DFT results

a-HfO2/a-Al2O3 interface with a nearby oxygen vacancy, 3-coordinated site (all Al) in amorphous Al2O3, 3.0 Å away from interface 1 by HSE06 (remark: one site in one model; a metastable level; the glass itself may hold the carrier; not converged with the cell's size; a lower structure may be missing; this method missed its lab check; includes rebonding) → vertical CTL (+1 → +2) referenced to the VBM of a-HfO2 1.86 eV, E_rel (q: +1 → +2, after the vertical transition) 2.87 eV, mass-weighted distortion ΔQ (+2/+1) 16.9 amu^½ Å